Simulation summary

Cs2PbSe3 (Cmce) was studied in DFT-r2SCAN, where its density equals 5.15 g/cm3, its E$_{hull}$ (compound itself excluded from the hull) equals 82 meV/atom and its atomisation energy per atom equals 2.88 eV per atom.
Hf3Zr3TcSb2 (P-62m) was studied in DFT-PBEsol, where its density equals 10.16 g/cm3 and its density of states at the Fermi level equals 0.93 per eV per atom.